Computed values

Task: estimate the PBEsol result for MgCuAl4O8 (F-43m) (-1% uniaxial strain along [001]).
Answer: crystal density 4.059 g/cm³, average nearest-neighbor distance 1.915 Å, shortest Al nearest-neighbour distance 1.904 Å, longest Al bond length in the first coordination shell 1.927 Å and average strain perpendicular to the loading direction 0.414 %

Q: What does PBEsol give for olivine LiFeAsO4 (remark: not the ground state)?
A: The crystal density is 4.354 g/cm³, the average nearest-neighbor distance is 1.818 Å, the lattice parameter along the a axis is 10.48 Å, the unit-cell edge length b is 6.015 Å, the c is 4.880 Å and the mean As-site bond distance (CN = 4) is 1.731 Å.

Task: estimate the PBE result for PbAl (R-3m).
Answer: crystal density 7.543 g/cm³, average nearest-neighbor distance 3.269 Å, lattice parameter along the a axis 3.365 Å, c 15.77 Å and mean Pb-site bond distance (CN = 12) 3.317 Å

Q: What does PBEsol give for InNbO2 (R-3m)?
A: The crystal density is 6.977 g/cm³, the average nearest-neighbor distance is 2.328 Å, the lattice parameter along the a axis is 2.989 Å, the c is 22.12 Å and the mean In-site bond distance (CN = 6) is 2.989 Å.

Task: estimate the PBE+D3(BJ) result for TiMoS4 (P2/m).
Answer: crystal density 4.230 g/cm³, average nearest-neighbor distance 2.404 Å, lattice parameter along the a axis 5.603 Å, unit-cell edge length b 3.241 Å, c 6.177 Å and conventional-cell β 107.8 °

Task: estimate the PBE result for Li3La (Fm-3m).
Answer: crystal density 2.546 g/cm³, average nearest-neighbor distance 3.234 Å, lattice parameter along the a axis 7.469 Å and mean Li-site bond distance (CN = 8) 3.234 Å

Task: estimate the PBE result for AuLaO2 (P63/mmc).
Answer: crystal density 7.765 g/cm³, average nearest-neighbor distance 2.126 Å, lattice parameter along the a axis 3.895 Å, c 11.97 Å and mean La-site bond distance (CN = 6) 2.451 Å

Task: estimate the PBEsol result for cubic HfO2 (Fm-3m) (at 16 GPa).
Answer: crystal density 11.46 g/cm³
As measured, HfO2 (cubic, Fm-3m) at ambient pressure has a density of 10.43 g/cm³.